[r2SCAN+rVV10] cubic BiCsRb2 [Fm-3m, cubic]: mean Cs on-site force constant = 15 N/m, mean Rb on-site force constant = 24 N/m, mean Bi on-site force constant = 31 N/m
[r2SCAN+rVV10] tetragonal BeSb2Si [I-42d, tetragonal]: mean Be on-site force constant = 118 N/m, mean Si on-site force constant = 180 N/m, mean Sb on-site force constant = 164 N/m
[r²SCAN] tetragonal KLiS [P4/nmm, tetragonal]: mean K on-site force constant = 38 N/m, mean Li on-site force constant = 46 N/m, mean S on-site force constant = 70 N/m
[r2SCAN+U+rVV10] triclinic F12Ta2V [P-1, triclinic]: mean Ta on-site force constant = 746 N/m, mean V on-site force constant = 255 N/m, mean F on-site force constant = 169 N/m
[r2SCAN+rVV10] orthorhombic CuSeSrTe2Y [Cmcm, orthorhombic]: mean Sr on-site force constant = 53 N/m, mean Y on-site force constant = 109 N/m, mean Cu on-site force constant = 46 N/m, mean Te on-site force constant = 92 N/m, mean Se on-site force constant = 100 N/m
[r2SCAN+U] tetragonal Al2FeO4 [I41/amd, tetragonal]: mean Fe on-site force constant = 189 N/m, mean Al on-site force constant = 317 N/m, mean O on-site force constant = 267 N/m
[r²SCAN] orthorhombic BaMg5Si3 [Cmcm, orthorhombic]: mean Ba on-site force constant = 41 N/m, mean Mg on-site force constant = 78 N/m, mean Si on-site force constant = 92 N/m
[r2SCAN+U+rVV10] triclinic Cl3V [P-1, triclinic]: mean V on-site force constant = 204 N/m, mean Cl on-site force constant = 97 N/m
[r2SCAN+rVV10] rhombohedral CdInSbTe [R3m, rhombohedral]: mean Cd on-site force constant = 74 N/m, mean In on-site force constant = 112 N/m, mean Sb on-site force constant = 133 N/m, mean Te on-site force constant = 101 N/m
[r²SCAN] trigonal F6GeRb2 [P-3m1, trigonal]: mean Rb on-site force constant = 39 N/m, mean Ge on-site force constant = 604 N/m, mean F on-site force constant = 143 N/m
[r²SCAN] monoclinic CaO5SiTi [C2/c, monoclinic]: mean Ca on-site force constant = 122 N/m, mean Ti on-site force constant = 352 N/m, mean Si on-site force constant = 697 N/m, mean O on-site force constant = 273 N/m
[r²SCAN] tetragonal MnNdOSb [P4/nmm, tetragonal]: mean Nd on-site force constant = 165 N/m, mean Mn on-site force constant = 98 N/m, mean Sb on-site force constant = 116 N/m, mean O on-site force constant = 142 N/m
[r²SCAN] A15 Nb3Te: mean Nb on-site force constant = 183 N/m, mean Te on-site force constant = 175 N/m
[r²SCAN] cubic La3O12Sc5 [Ia-3d, cubic]: mean La on-site force constant = 186 N/m, mean Sc on-site force constant = 307 N/m, mean O on-site force constant = 165 N/m
[r²SCAN] rock-salt HNa: mean Na on-site force constant = 39 N/m, mean H on-site force constant = 33 N/m
[r2SCAN+U] monoclinic MnO7P2Sr [P21/c, monoclinic]: mean Sr on-site force constant = 103 N/m, mean Mn on-site force constant = 151 N/m, mean P on-site force constant = 1024 N/m, mean O on-site force constant = 352 N/m
[r²SCAN] monoclinic FeS5U2 [C2/c, monoclinic]: mean Fe on-site force constant = 67 N/m, mean U on-site force constant = 147 N/m, mean S on-site force constant = 108 N/m
[r2SCAN+rVV10] rhombohedral As4Ga4HgSe [R3m, rhombohedral]: mean Hg on-site force constant = 85 N/m, mean Ga on-site force constant = 154 N/m, mean As on-site force constant = 178 N/m, mean Se on-site force constant = 125 N/m
[r2SCAN+U+rVV10] triclinic Br3FeH4N [P1, triclinic]: mean N on-site force constant = 1028 N/m, mean H on-site force constant = 258 N/m, mean Fe on-site force constant = 83 N/m, mean Br on-site force constant = 57 N/m
[r2SCAN+rVV10] monoclinic Sb2Te3 [C2/m, monoclinic]: mean Sb on-site force constant = 80 N/m, mean Te on-site force constant = 73 N/m
[r2SCAN+rVV10] tetragonal Cs2Cu2Se4Ti [P42/mcm, tetragonal]: mean Cs on-site force constant = 33 N/m, mean Cu on-site force constant = 64 N/m, mean Ti on-site force constant = 265 N/m, mean Se on-site force constant = 120 N/m
[r2SCAN+rVV10] MgGeO3 [P21/m]: mean Mg on-site force constant = 195 N/m, mean Ge on-site force constant = 592 N/m, mean O on-site force constant = 279 N/m
[r2SCAN+rVV10] CsScGeS3 [P21/m]: mean Cs on-site force constant = 34 N/m, mean Sc on-site force constant = 137 N/m, mean Ge on-site force constant = 122 N/m, mean S on-site force constant = 107 N/m
[r2SCAN+U] Ba2YCr3O7 [Pmmm]: mean Ba on-site force constant = 114 N/m, mean Y on-site force constant = 165 N/m, mean Cr on-site force constant = 277 N/m, mean O on-site force constant = 164 N/m
[r²SCAN] tetragonal AsO5Ta [P4/n, tetragonal]: mean Ta on-site force constant = 550 N/m, mean As on-site force constant = 787 N/m, mean O on-site force constant = 291 N/m
[r2SCAN+rVV10] CsC3N3Se3 [C2/c]: mean Cs on-site force constant = 30 N/m, mean C on-site force constant = 724 N/m, mean N on-site force constant = 604 N/m, mean Se on-site force constant = 165 N/m
[r²SCAN] monoclinic ErLiO8W2 [P2/c, monoclinic]: mean Li on-site force constant = 37 N/m, mean Er on-site force constant = 222 N/m, mean W on-site force constant = 812 N/m, mean O on-site force constant = 266 N/m
[r²SCAN] CrSi [P213]: mean Cr on-site force constant = 222 N/m, mean Si on-site force constant = 165 N/m
[r2SCAN+rVV10] KHCO3 [P21/c]: mean K on-site force constant = 49 N/m, mean H on-site force constant = 205 N/m, mean C on-site force constant = 917 N/m, mean O on-site force constant = 444 N/m
[r2SCAN+rVV10] rhombohedral Br6CdRb4 [R-3c, rhombohedral]: mean Rb on-site force constant = 29 N/m, mean Cd on-site force constant = 69 N/m, mean Br on-site force constant = 40 N/m
[r²SCAN] CoV2S4 [C2/m]: mean Co on-site force constant = 72 N/m, mean V on-site force constant = 174 N/m, mean S on-site force constant = 149 N/m
[r²SCAN] tetragonal RuSn2 [I4/mcm, tetragonal]: mean Ru on-site force constant = 127 N/m, mean Sn on-site force constant = 113 N/m